We ran r2SCAN+U+rVV10 on monoclinic NbMnCl6 (C2/c) and found that its electric field gradient V_zz at Mn is -2.05 ×10²¹ V/m², its η_Q(Mn) is 0.30, its magnitude of e²qQ/h at the Mn site is 16.3 MHz, its max. NQR freq. (Mn) is 4.82 MHz, its electric field gradient V_zz at Nb is 11.4 ×10²¹ V/m² and its η_Q(Nb) is 0.08.